We ran r²SCAN on hexagonal FeN5Sr6 (P63/mcm, No. 193) and found that its energy above hull (E_hull) is 19 meV per atom, its cohesive energy of the solid is 4.02 eV/atom and its crystal density is 4.38 g cm⁻³.